DFT results

Mg2CdZnO4 (Pm, No. 6) / PBEsol+D3 / V/N 13 Å³ per atom
CdPb4Se5 (I4/mmm), +1% biaxial strain in the (110) plane / DFT-r2SCAN / V/N 29 Å³ per atom
Sr2MnO3 (C2/c, No. 15), +2% biaxial strain in (001), no Poisson relaxation / DFT-r2SCAN (remark: not the ground state; doubtful) / orientationally averaged effective hole mass (harmonic average) 4.062 mₑ
Sn2Te (P6_3/mmc, No. 194) / TM (remark: doubtful: it relaxed to a cell whose proportions differ from the given one's by over 8%) / V/N 28 Å³ per atom
NiAs-type IrSn, (11-20) biaxial strain, ε = -0.75% / DFT-r2SCAN / calculated VBM–CBM gap 0.0 eV
Ga8Si3GeO4 (C2, No. 5), (100) biaxial strain, ε = +1.5% / PET-MAD-S 1.6 (machine-learned potential) / V/N 17 Å³ per atom
MgCd3S2Se2 (R-3m, No. 166) / DFT-HSE06 (remark: doubtful: it includes the strain energy of another functional's geometry) / ΔEf -0.8 eV atom⁻¹
Ti3Pt2NiSi3 (Cc, No. 9) / DFT-HSE06 / calculated VBM–CBM gap 1.3 eV
Ca4Al4P4CN3 (I4mm) / DFT-r2SCAN (remark: doubtful: it includes the strain energy of another functional's geometry) / ΔEf -0.5 eV atom⁻¹
SrZrSe3 (strontium zirconium selenide) (Pnma, No. 62), ε_[001] = -1%, uniaxial / DFT-r2SCAN / calculated VBM–CBM gap 0.5 eV
ZrSn2SSe5 (P3m1) / BEEF-vdW / effective mass of electrons 0.46 mₑ
Mg2Cd5Te7 (R3m, No. 160) / PET-MAD-S 1.6 (machine-learned potential) (remark: without LO-TO splitting) / highest Γ-point phonon frequency 276 1/cm
Cs2KGaF6 (Fm-3m, No. 225), ε = +3% along [001], all other strain components zero / DFT-HSE06 / calculated VBM–CBM gap 8.3 eV
TiInF6 (R-3m, No. 166) / DFT-PBEsol / ΔEf -2.8 eV atom⁻¹
RbIn2GaI4 (P2/m, No. 10) / DFT-PBEsol / ΔEf -0.8 eV atom⁻¹
Bi2GaS4I (C2/m, No. 12) / DFT-HSE06 / calculated VBM–CBM gap 2.1 eV
CdMn3Se2Te2 (R3m) / AM05 (remark: not the ground state) / magnetization M 1.9 μ_B/atom
Ca2Pb4Se3S3 (P2/m) / DFT-PBEsol / average Pb-site bond length (6 nearest neighbors) 3.007 angstrom
Cd2Ge2Sb3P (C2) / DFT-r2SCAN / V/N 29 Å³ per atom
CaRuO4 (I4_1/amd, No. 141), (001) biaxial strain, ε = -3% / mBEEF / calculated VBM–CBM gap 1.0 eV
MnFeSn (Pnma, No. 62) / DFT-HSE06 (remark: doubtful) / ΔEf 0.0 eV atom⁻¹
Bi2SbS4 (Imma, No. 74), ε_[100] = +1%, uniaxial / DFT-PBEsol / density of states within about 0.4 eV of the Fermi energy 0.336 states/eV per atom / ΔE vs. the undeformed cell 0.107 meV atom⁻¹ / stress along the uniaxial loading direction (positive for tension) 0.136 GPa
MnFe3B4 (Pmm2, No. 25) / DFT (LDA) / density of states within about 0.2 eV of the Fermi energy 0.732 states/eV per atom / spin polarisation of the electronic states near the Fermi level -40.65 % / G_VRH 155.8 GPa / aggregate Young's modulus Y (VRH) 402.4 GPa / max. atomic spin moment ms 1.290 μB / MAE (positive for easy axis) -0.056 meV atom⁻¹
Pd3Ni2AgIn2 (R3m, No. 160) / r2SCAN+rVV10 (remark: doubtful: it includes the strain energy of another functional's geometry) / ΔEf -0.2 eV atom⁻¹